orthorhombic GeS₂F₁₂ (Pnnm), element: S
functional: the Bethe-Salpeter equation for an X-ray absorption spectrum (on r2SCAN's bands)
BSE-calculated cross-section σ at the first peak of the sulfur K-edge NEXAFS spectrum: 1.52 Mb

SiS2F12 (R-3m)
functional: the Bethe-Salpeter equation for an X-ray absorption spectrum (on r2SCAN's bands)
BSE-calculated cross-section σ at the first peak of the sulfur K-edge NEXAFS spectrum: 1.54 Mb

γ-sulfur
functional: the Bethe-Salpeter equation for an X-ray absorption spectrum (on r2SCAN's bands)
remark: at one of S's 8 sites
BSE-calculated cross-section σ at the first peak of the sulfur K-edge NEXAFS spectrum: 0.58 Mb

(SF3)(BF4) (I222), element: S
functional: the Bethe-Salpeter equation for an X-ray absorption spectrum (on r2SCAN's bands)
BSE-calculated cross-section σ at the first peak of the sulfur K-edge NEXAFS spectrum: 1.48 Mb

Cu2HgGeSeS3 (Cm)
functional: the Bethe-Salpeter equation for an X-ray absorption spectrum (on r2SCAN's bands)
BSE-calculated cross-section σ at the first peak of the sulfur K-edge NEXAFS spectrum: 0.28 Mb